Ti(NH2)F3* → Ti(NH2)F2* + F* on N/Ti-terminated TiN(100) by RPBE//rev-vdW-DF2 (remark: this method puts whole depositions too far uphill) → reaction energy with each species adsorbed separately 1.07 eV
electron-impact ion-pair formation from gas-phase NiCl2(OH2) giving NiCl(OH2)⁺ and Cl⁻ by PBE0-D3(BJ)//ωB97X-D3(BJ) (remark: not checked against measurements) → reaction threshold energy from thermochemistry at 0 K 7.83 eV
the first intermediate in the aqueous cleavage of the Si-Si bond of Si(OH)3-SiH3 (a cluster model of silicon) by HO2⁻ (keeping its O-O bond), 3 further explicit waters, etchant at 1 mol/L, associative path; at this point: adduct by B3LYP-D4/C-PCM → length of the Si–Si bond to the leaving group 2.375 Å
(100)-(2×1) Si0.5Ge0.5 with one H on each dimer atom, etch step (*Ge)Ge(OH)3 + H2O(g) + H2O(g) → *GeH + Ge(OH)4(g) + H2O(g) (H2O breaking the last Ge-Ge back bond, with a second H2O as the proton's relay; once the site has reacted with 2 H2O), 1.22 nm² cell by ωB97M-V//r²SCAN+rVV10 (remark: r2SCAN+rVV10 missed its lab check on barriers; a higher saddle may lie on the way; a lower path may exist; one random arrangement of the alloy) → intrinsic activation energy (relative to the adsorbed reactant) 1.97 eV, energy of the transition state relative to the isolated reactants 1.05 eV, reverse barrier from the adsorbed products 1.71 eV